orthorhombic LiNO₂ [Amm2]
functional: DFT-r2SCAN
enthalpy of formation: -0.87 eV per atom
lab value: LiNO2 (phase not stated): formation enthalpy = -372.4 kJ/mol (298 K)